Calculated properties

At the r2SCAN+rVV10 level, Re2Se4Cl5 (space group P1, triclinic) shows a magnetic moment of 0.09 μB per atom. At the PBEsol level, CoMo2 (space group Fm-3m, cubic) (remark: not the ground state; doubtful) shows a magnetic moment of 0.00 μB per atom. At the PBE level, Ba2FeNbO6 (space group Amm2) (spins ferromagnetic) shows a magnetic moment of 0.43 μB per atom. At the PBE level, Fe3Co7 (space group P3m1, trigonal) shows a magnetic moment of 1.84 μB per atom. According to revPBE, B2 TiCo has a magnetic moment of 0.43 μB per atom. At the PBE+U level, Rb2Mn4O9 (space group P42/m) shows a magnetic moment of 0.80 μB per atom. At the PBE level, Fe4ZnCaO8 (space group R3m, rhombohedral) ([1-100] axis strained uniaxially by -4.5%) (remark: doubtful: the cells may differ in a second way, such as a distortion that only some of them made, so their differences needn't come from the stated change) shows a magnetic moment of 0.56 μB per atom. According to PBEsol, Sn4Fe3Ru (space group R3, rhombohedral) has a magnetic moment of 0.57 μB per atom. At the PBEsol level, a nanosheet of CrAgP2Se6 (uniaxial strain of +1.2% in the sheet plane, transverse to the shortest primitive vector) shows a magnetic moment of 0.30 μB per atom. At the BLYP level, MnTe (space group R-3m, rhombohedral) shows a magnetic moment of 0.00 μB per atom. At the WC level, PdNiSi (space group F-43m, cubic) (lattice parameters set to PtPdSi values) shows a magnetic moment of 0.00 μB per atom. At the PBEsol level, InCuNiCo (space group F-43m, cubic) shows a magnetic moment of 0.34 μB per atom.